Calculated properties

Within DFT (r2SCAN), Ir3RhHf4 [I4/mmm] is found to have a unscreened plasma energy of free electrons of 4.93 eV, a least unscreened plasma energy over polarisations of 4.09 eV, a lowest plasmon of 15.80 eV, a plasmonic quality −ε1/ε2 at 633 nm of 0.26, a sunlight absorbed by an opaque piece of 40 % and a daylight through a 10 nm film of 40 %.

Within DFT (r2SCAN), Ni6Ca3SiB2 [R-3m] is found to have a unscreened plasma energy of free electrons of 2.98 eV, a least unscreened plasma energy over polarisations of 2.31 eV, a lowest plasmon of 13.60 eV, a plasmonic quality −ε1/ε2 at 633 nm of 0.41, a sunlight absorbed by an opaque piece of 42 % and a daylight through a 10 nm film of 36 %.

LaRhGeF [P4/nmm] was studied in DFT (r2SCAN), where its unscreened plasma energy of free electrons equals 2.66 eV, its least unscreened plasma energy over polarisations equals 0.60 eV, its lowest plasmon equals 13.12 eV, its interband onset equals 0.53 eV, its sunlight absorbed by an opaque piece equals 55 % and its daylight through a 10 nm film equals 29 %.

Ir5RuZr6 [P2/m] was studied in DFT (r2SCAN), where its unscreened plasma energy of free electrons equals 4.30 eV, its least unscreened plasma energy over polarisations equals 3.52 eV, its lowest plasmon equals 14.11 eV, its plasmonic quality −ε1/ε2 at 633 nm equals 0.06, its sunlight absorbed by an opaque piece equals 42 % and its daylight through a 10 nm film equals 22 %.

Within DFT (r2SCAN), SnPdRhSc [F-43m] is found to have a unscreened plasma energy of free electrons of 5.16 eV, a lowest plasmon of 13.45 eV, a sunlight absorbed by an opaque piece of 48 %, a daylight through a 10 nm film of 38 % and a mean interband ε2 from 800 to 2500 nm of 15.

Within DFT (r2SCAN), GaIrSc [Pnma] is found to have a unscreened plasma energy of free electrons of 3.93 eV, a least unscreened plasma energy over polarisations of 2.53 eV, a lowest plasmon of 15.72 eV, a sunlight absorbed by an opaque piece of 41 %, a daylight through a 10 nm film of 25 % and a width of hyperbolic range of 0.00 eV.

CoRh3 [Pm-3m] was studied in DFT (r2SCAN), where its unscreened plasma energy of free electrons equals 6.98 eV, its lowest plasmon equals 8.78 eV, its plasmonic quality −ε1/ε2 at 633 nm equals 0.80, its sunlight absorbed by an opaque piece equals 21 %, its daylight through a 10 nm film equals 12 % and its mean interband ε2 from 800 to 2500 nm equals 75.

Within DFT (r2SCAN), Na3Sr(BO3)2 [P-3m1] is found to have a unscreened plasma energy of free electrons of 1.23 eV, a least unscreened plasma energy over polarisations of 0.24 eV, a lowest plasmon of 0.75 eV, an interband onset of 1.05 eV, a width of clear window above plasmon of 0.30 eV and a sunlight absorbed by an opaque piece of 90 %.

Within DFT (r2SCAN), GaTaRh2 [I4/mmm] is found to have a unscreened plasma energy of free electrons of 3.09 eV, a least unscreened plasma energy over polarisations of 1.96 eV, a lowest plasmon of 17.70 eV, a sunlight absorbed by an opaque piece of 47 %, a daylight through a 10 nm film of 18 % and a width of hyperbolic range of 0.00 eV.

Ir5Cr [Cmmm] was studied in DFT (r2SCAN), where its unscreened plasma energy of free electrons equals 7.44 eV, its least unscreened plasma energy over polarisations equals 6.70 eV, its plasmonic quality −ε1/ε2 at 633 nm equals 0.27, its sunlight absorbed by an opaque piece equals 27 %, its daylight through a 10 nm film equals 9 % and its width of hyperbolic range equals 0.00 eV.

Within DFT (r2SCAN), NbHf2ScC4 [P2/m] is found to have a unscreened plasma energy of free electrons of 3.44 eV, a least unscreened plasma energy over polarisations of 3.35 eV, a lowest plasmon of 21.49 eV, a sunlight absorbed by an opaque piece of 51 %, a daylight through a 10 nm film of 30 % and a width of hyperbolic range of 0.00 eV.

Within DFT (r2SCAN), Sn3InPd [C2/m] is found to have a unscreened plasma energy of free electrons of 4.15 eV, a least unscreened plasma energy over polarisations of 3.52 eV, a lowest plasmon of 12.77 eV, a plasmonic quality −ε1/ε2 at 633 nm of 0.64, a sunlight absorbed by an opaque piece of 26 % and a daylight through a 10 nm film of 13 %.